PBEsol ΔSCF on r2SCAN+rVV10 geometries gives a surface Ru atom (bonded to 6 Al and 4 Ru, and to Ti of the adsorbate; 0.1 Å below the adsorbate-free surface's top heavy atom) beside reacted TiCl4 (split into Cl3Ti (on Al and Ru) and Cl (on Al and Ru)) on bare, unpassivated (110) RuAl (surface coverage 1.00 nm⁻²) (remark: its lab check passed, but had no case like this; other products may be lower) an E$_B$(Ru 3d5/2) − E$_B$(substrate Ru 3d5/2) of 0.43 eV.